Calculated properties

| crystal | system | method | remark | Ga 1s binding energy shift in the initial-state approximation, relative to the Ga mean in the pristine film [eV] | Ga 1s binding energy shift without final-state effects, relative to the same atom in the absence of the defect [eV] |
|---|---|---|---|---|---|
| amorphous InGaZnO4 | Ga atom (bonded to 5 O; to 4 O without the defect; 3.93 Å from the defect) at interstitial H (charge -1; as a hydroxyl; nearest metals Zn at 2.4 Å, In at 2.6 Å, In at 2.6 Å, Zn at 2.8 Å and In at 3.2 Å) | r²SCAN | not checked against measurements; a learned potential made the glass; it may ionize in a larger cell; metals trap two of the electrons, and in HSE06 such forms are almost never as stable as charge +1; includes a lasting rearrangement of the glass; without the cell's charged background, about 0.2 eV higher per unit of positive charge; with the core hole its sign may differ | 0.04 | -0.11 |